{"formula": "Mn₂CrO₆", "sg": "P3̄1m", "xc": "r2SCAN+U", "mean Mn Bader volume [Å3]": 6.5, "mean Cr Bader volume [Å3]": 7.2, "mean O Bader volume [Å3]": 10.5}
{"formula": "VOF", "sg": "P2₁/c", "xc": "r2SCAN+U shifted to the HSE06 gap", "refractive index in the long-wavelength limit": 1.97, "clamped-ion dielectric permittivity ε(∞)": 3.87, "refractive index at a wavelength of 589 nm": 2.01, "zero-frequency electronic birefringence Δn(0)": 0.113, "birefringence value (Δn) at λ = 589 nm": 0.128, "constringence": 30}
{"formula": "Y₂IrInC", "sg": "P4/mmm", "xc": "r2SCAN meta-GGA", "4d orbital population per Y atom (occupied states)": 2.0, "Y 4d-band center vs. E_F (occupied states) [eV]": -2.94, "5d orbital population per Ir atom (occupied states)": 7.5, "Ir 5d-band center vs. E_F (occupied states) [eV]": -3.42, "5s orbital population per In atom (occupied states)": 1.2, "In 5s-band center vs. E_F (occupied states) [eV]": -6.13}
{"formula": "PbNi(SO₄)₂", "sg": "C2/m", "xc": "r2SCAN+U", "6s orbital population per Pb atom (occupied states)": 2.0, "occupied Pb 6s band centre relative to the VBM [eV]": -5.12, "6p orbital population per Pb atom (occupied states)": 0.7, "occupied Pb 6p band centre relative to the VBM [eV]": -4.34, "3d orbital population per Ni atom (occupied states)": 8.2, "occupied Ni 3d band centre relative to the VBM [eV]": -2.29}